According to RPBE//rev-vdW-DF2, CH$_{3}$ adsorbed on the Rh(211) surface precovered with 5.6 × 10^14 Cl atoms/cm² (A = 1.07 nm²) (remark: the same calculation in rev-vdW-DF2 missed its lab check on clean surfaces) has an adsorption energy, with more negative values meaning stronger binding of -1.20 eV and an adsorption energy difference from the bare surface (positive if weaker) of 0.68 eV. At the HSE06 (relaxed in HSE06) level, low-density a-InGaZnO$_{4}$ (5.53 g/cm³) with interstitial O (where the defect of charge 0 is a peroxide species, each O coordinated to Ga and In, the first at 1.94 and 2.19 Å, the second at 2.02 and 2.14 Å, respectively) (remark: a learned potential made the glass; not checked against measurements, and a related check on crystals missed; one site in one model) shows a correlation energy U of -0.83 eV. According to hybrid DFT (HSE06), Mn on W's site in WO3 (P21/c) (remark: a charge may not be stable; this method missed its lab check) has a lowest stable net charge of -5 e. According to HSE06-D3(BJ)//r²SCAN+rVV10, the reaction N-H* + WF6 → N-WF5* + HF (first ligand exchange) on NH$_{2}$/NH-terminated β-Si$_{3}$N$_{4}$(10$\bar{1}$0) (4.5 and 4.5 nm⁻², respectively) (simulation cell of area 1.32 nm²) (remark: r2SCAN+rVV10 missed its lab check on barriers; other bonds change too) has an intrinsic activation energy (adsorbed state to transition state) of 0.91 eV, a TS energy relative to isolated reactants of -0.32 eV, an activation barrier for the reverse reaction, starting from the adsorbed products of 1.31 eV and an overall barrier E$_{b}$ (biggest climb from any state to a downstream state, up to and including desorption) of 0.91 eV. According to DFT (r2SCAN), Ag on Ru's site in amorphous Ru72B28 (mean over sites) (remark: this method missed its lab check; a learned potential made the glass; some hops differ from the host atom's; only 2 sites gave a value; sites were chosen for an easy hop of the host's atom) has an E$_{a}$(vacancy hop) − E$_{a}$(Ru self-hop), from barrier difference minus vacancy binding of -0.88 eV. At the transition-state theory with Eckart tunneling on ωB97M-V//ωB97X-D3(BJ) level, the gas-phase reaction SiHCl(OCH$_{3}$)$_{2}$ + CH$_{3}$OH → SiH(OCH$_{3}$)$_{3}$ + HCl (remark: this method missed its lab check on rates) shows a decadic logarithm of the reaction rate constant in cm³ per molecule per second at 100 °C in the high-pressure limit of -22.2, a decadic logarithm of the reaction rate constant in cm³ per molecule per second at 200 °C in the high-pressure limit of -20.7, a decadic logarithm of the reaction rate constant in cm³ per molecule per second at 300 °C in the high-pressure limit of -19.7 and a decadic logarithm of the reaction rate constant in cm³ per molecule per second at 400 °C in the high-pressure limit of -19.0. According to DFT (r2SCAN), a substitutional tellurium impurity at the arsenic site next to gallium on the arsenic site in zinc-blende GaAs (F$\bar{4}$3m) (q = -1) (remark: such values missed their lab check; one k-point can split like atoms by about 0.3 eV) has an initial-state As 3d core-level binding-energy shift relative to the perfect crystal, averaged over 2 atoms 3.5 Å from the defect center of -0.30 eV, an initial-state As 3d core-level binding-energy shift relative to the perfect crystal, averaged over 4 atoms 5.3 Å from the defect center of -0.36 eV, an initial-state As 3d core-level binding-energy shift relative to the perfect crystal, averaged over 2 atoms 5.4 Å from the defect center of -0.04 eV and an As 3d binding energy shift relative to defect-free bulk in the initial-state approximation (single atom 6.0 Å from the defect centre) of -0.38 eV. At the DFT (r2SCAN) level, a substitutional boron impurity at the gallium site next to a substitutional arsenic impurity at the nitrogen site in hexagonal GaN (charge 0, Cs symmetry, local vibrational mode: the 2nd highest of 5) (remark: may lie within the host's longitudinal optical band) shows a harm. freq. of 760 1/cm, a harmonic LVM frequency for ¹⁰B instead of ¹¹B at the defect B site of 774 1/cm and a harmonic frequency ω with nitrogen-15 substituted for one nitrogen-14 atom at a distance of 1.65 Å from the defect's boron of 756 1/cm. At the LAK on r²SCAN geometries level, an O atom (bonded to 1 In and 2 Ga; to 2 In and 2 Ga without the defect; 3.06 Å from the defect) at interstitial H (charge +1; as a hydroxyl; nearest metals In at 2.5 Å, Ga at 2.7 Å, In at 2.7 Å, In at 2.8 Å and Ga at 2.9 Å) in a-In-Ga-O (cation ratio In:Ga = 1:1) (remark: such values missed their lab check; a learned potential made the glass) shows a ¹⁷O QCC (C_Q) of 3.16 MHz. According to DFT (r2SCAN), a Ga atom (with a share of the trapped electrons; neighbours O at 1.93, 1.96 and 2.03 Å; nearest metal Zn at 2.43 Å; 2.77 Å from the defect) at interstitial H (charge -1; as a hydroxyl; nearest metals Zn at 2.4 Å, Zn at 2.6 Å, Zn at 2.7 Å, Zn at 2.7 Å and Zn at 2.7 Å) in a-Ga-Zn-O (cation ratio Ga:Zn = 1:5) (remark: such values missed their lab check; a learned potential made the glass; metals trap two of the electrons, and in HSE06 such forms are almost never as stable as charge +1; includes a lasting rearrangement of the glass) has a C_Q(⁷¹Ga) of -28.6 MHz and an electric field gradient asymmetry parameter of 0.66. At the hybrid DFT (HSE06) level, Ga on Hf's site next to W on Hf's site in HfZrO4 (Pc) (polar orthorhombic phase, Hf and Zr in alternate (001) planes, charge -1, spin 1, about C1 symmetry, nucleus: Zr with 7 O at 2.02 to 2.31 Å, 3.41 Å from the atom with the most spin) (remark: hardly checked against measurements for such a metal; the isotropic part lacks core polarization) shows a ⁹¹Zr dipolar hyperfine term T (A∥ = a$_{iso}$ + 2T) of 0.25 MHz. At the DFT (r2SCAN) level, interstitial hydrogen next to a vacancy on the arsenic sublattice in zinc-blende AlAs (F$\bar{4}$3m) (charge 0, C2v symmetry, local vibrational mode: the 6th highest of 7, mostly of atoms other than the defect's H, in a phonon gap) (remark: the cell may be too small; may depend on the cell's size and k-points) shows a normalized kinetic energy distribution (KED) weight in the mode for a neighboring Al atom 1.84 Å away from the defect's H of 0.20, a normalized kinetic energy distribution (KED) weight in the mode for a neighboring Al atom 1.83 Å away from the defect's H of 0.19, a mode kinetic energy fraction on the larger contributor of 2 nearby Al atoms of 0.14 and a fractional contribution of a nearby aluminum atom to the kinetic energy of the mode (lesser of 2 such contributions) of 0.13.